Computed values

Compound, Theory, Threshold gate voltage [V], log10 of the gate leakage current density [A/cm²], Channel sheet carrier density [10¹²/cm²], Gate effective work function [eV]
"TaC on 2.75 nm HfO2 and 0.5 nm SiO2, oxygen plane with 3 N, contact plane with 1 Nb and 3 Ru", VASP (PBE), 0.414, -7.73, 4.16, 4.62